Formula  Theory  Ideal work of separation [J/m2]  Minimum interfacial distance [Å]  Junction contact potential [eV]
MoTe₂(001) (P2₁/m) grown on NiGe(001) (Pnma)  r²SCAN+rVV10  0.73  2.62  0.09